Relaxed structures from a DFT study of an As dangling bond (backed by three Ga) near the interface of HfO2 on GaAs(110)

They can include metastable forms and reference structures, such as a clean host or a free molecule. Learned potentials proposed many of the starting structures, and made any amorphous part.

A reaction's end (As48Ga48H4Hf39O78), relaxed in r2SCAN:
217
Lattice="11.3358 0 0 0 12.0234 0 -0.0142 0.5917 27.5038" pbc="T T T"
Ga 8.263 2.42 0.142
As 7.125 8.317 0.176
As 1.256 0.098 0.299
As 6.898 4.44 0.298
As 7.312 0.156 0.393
Ga 2.828 2.038 0.442
As 1.323 4.025 0.441
Ga 8.72 10.063 0.54
Ga 8.449 6.325 0.6
Ga 2.668 10.149 0.577
As 1.311 8.068 0.728
Ga 2.638 6.005 0.82
As 9.824 2.184 2.216
Ga 5.844 8.242 2.29
Ga 0.027 0.223 2.392
Ga 5.731 0.188 2.378
As 4.273 2.157 2.438
Ga 5.661 4.201 2.422
As 4.324 10.189 2.369
Ga 11.3 4.116 2.453
As 4.354 6.248 2.489
As 9.93 6.158 2.526
As 9.986 10.24 2.584
Ga 11.274 8.183 2.713
Ga 8.514 2.173 4.325
As 1.44 0.209 4.421
As 7.101 0.168 4.408
As 1.46 4.179 4.405
As 7.085 4.16 4.424
As 7.098 8.193 4.422
Ga 2.881 10.229 4.402
Ga 2.896 2.178 4.463
Ga 2.889 6.199 4.476
Ga 8.485 6.171 4.489
Ga 8.504 10.194 4.516
As 1.482 8.204 4.568
As 9.942 2.185 6.344
Ga 5.687 0.177 6.409
Ga 0.034 4.189 6.4
Ga 5.686 8.206 6.429
As 4.261 10.208 6.431
Ga 0.028 0.186 6.451
As 4.274 2.175 6.481
Ga 5.691 4.173 6.451
As 4.29 6.185 6.485
As 9.937 6.185 6.462
Ga 0.024 8.192 6.538
As 9.952 10.199 6.496
Ga 8.524 2.185 8.361
As 1.464 4.191 8.387
As 7.097 8.205 8.447
Ga 2.843 10.211 8.45
As 7.123 12.187 8.386
Ga 2.849 2.168 8.48
As 7.098 4.18 8.455
Ga 2.877 6.193 8.498
Ga 8.513 6.191 8.459
As 1.454 8.183 8.519
Ga 8.548 10.186 8.507
As 1.416 12.204 8.489
As 9.983 2.202 10.339
Ga 0.068 4.201 10.372
Ga 5.637 4.176 10.447
Ga 5.657 8.234 10.441
Ga 5.681 12.191 10.359
As 4.244 2.155 10.492
As 4.27 6.207 10.524
As 9.934 6.174 10.454
Ga 0.059 8.142 10.538
As 4.208 10.216 10.472
As 10 10.159 10.515
Ga 0.028 12.206 10.544
As 7.281 12.184 12.223
Ga 8.502 2.276 12.258
As 1.526 4.171 12.337
As 7.036 4.191 12.444
Ga 8.39 6.213 12.363
As 7.029 8.228 12.449
Ga 8.574 10.12 12.504
Ga 2.745 10.207 12.5
Ga 2.912 2.131 12.591
As 1.461 8.113 12.576
As 1.371 12.228 12.643
Ga 2.978 6.143 12.655
Ga 5.673 12.104 13.945
As 10.022 2.33 14.209
Ga 11.325 4.491 14.156
As 9.672 6.235 14.415
Ga 11.182 8.189 14.425
As 4.161 10.225 14.418
Ga 5.696 4.16 14.53
Ga 5.655 8.242 14.508
As 4.34 2.066 14.578
Ga 11.127 12.218 14.631
As 9.795 10.185 14.688
As 4.301 6.182 14.757
H 8.967 2.387 15.294
O 1.161 5.046 15.436
O 6.491 11.683 15.603
H 6.616 8.467 15.717
O 7.025 4.127 15.961
O 0.409 8.013 16.323
O 0.083 0.715 16.519
Hf 4.375 11.928 16.627
Hf 8.332 5.616 16.739
Hf 1.567 6.25 16.834
O 8.665 7.894 17.219
O 9.074 3.823 17.309
Hf 10.246 9.064 17.337
O 6.532 6.304 17.438
Hf 7.243 11.619 17.389
O 3.084 1.189 17.479
O 5.857 1.199 17.477
O 2.737 10.751 17.486
Hf 10.392 2.33 17.649
Hf 6.929 2.869 17.625
O 3.243 7.487 17.639
O 8.53 1.317 17.685
O 2.893 4.917 17.718
O 5.381 10.513 17.783
O 8.988 10.661 17.821
O 5.097 3.787 17.864
Hf 4.643 5.943 18.023
O 0.237 5.529 18.056
Hf 1.297 12.188 18.064
O 1.081 2.463 18.21
Hf 3.211 3.021 18.388
Hf 3.71 9.294 18.482
O 0.074 10.417 18.684
O 8.719 5.95 18.75
Hf 7.43 7.572 18.935
O 10.807 0.931 19.139
O 10.632 7.935 19.06
O 5.289 7.768 19.245
O 7.257 11.793 19.496
Hf 9.329 11.686 19.619
O 7.166 3.221 19.664
O 10.419 3.457 19.683
Hf 10.549 5.928 19.651
O 2.159 9.063 19.866
O 7.712 9.28 19.888
O 1.93 0.67 19.992
O 4.347 2.144 20.043
O 4.924 5.235 19.995
O 2.254 3.742 20.058
O 4.213 10.353 20.224
Hf 0.72 2.404 20.446
Hf 0.17 9.148 20.378
Hf 6.285 10.471 20.647
O 7.264 6.825 20.837
Hf 8.782 3.382 20.944
O 8.932 1.242 20.994
Hf 5.534 3.453 20.97
O 0.679 6.381 21.044
O 10.14 10.593 21.101
Hf 3.494 0.587 21.24
O 9.414 5.273 21.24
Hf 5.273 6.804 21.276
O 3.299 7.061 21.468
Hf 2.273 5.156 21.564
O 5.43 12.102 21.6
O 10.046 8.026 21.693
Hf 3.131 9.16 21.749
O 5.302 8.827 21.908
O 0.159 1.271 22.098
O 0.894 3.685 22.121
O 7.223 4.325 22.127
O 1.145 8.912 22.236
O 4.109 4.263 22.25
O 7.541 10.847 22.343
O 2.899 1.858 22.59
Hf 8.185 6.254 22.59
O 3.053 11.061 22.559
O 5.938 2.306 22.714
Hf 9.203 9.561 22.755
Hf 9.667 0.881 22.888
O 9.322 2.976 22.876
Hf 0.215 7.24 23.069
O 5.9 6.489 23.184
O 1.782 5.87 23.385
O 7.752 8.256 23.373
Hf 6.261 12.262 23.391
O 10 6.048 23.626
Hf 0.943 2.405 23.759
O 10.031 11.127 23.819
Hf 5.814 8.649 23.95
O 3.526 8.857 23.943
Hf 4.22 3.02 23.968
Hf 7.591 3.173 24.016
O 7.901 1.122 24.084
O 10.281 8.593 24.186
O 5.545 10.606 24.311
O 4.598 0.936 24.504
O 7.818 5.305 24.492
O 10.716 1.431 24.632
Hf 3.41 11.356 24.555
O 1.727 12.434 24.668
O 4.004 5.018 24.783
O 2.425 3.192 24.853
O 0.181 4.209 24.903
O 5.918 3.503 25.035
Hf 5.808 5.667 25.196
O 0.914 7.27 25.165
Hf 2.033 5.237 25.297
O 1.002 9.863 25.332
Hf 9.818 5.086 25.385
Hf 11.321 11.645 25.409
O 5.526 7.58 25.544
Hf 2.597 8.519 25.689
O 8.819 3.361 25.812
Hf 10.766 8.545 26.09
O 3.439 10.313 26.325
O 3.094 6.726 26.441
O 9.773 6.769 26.565
O 10.06 10.402 26.623
H 6.339 12.557 26.748
H 3.893 2.604 26.813
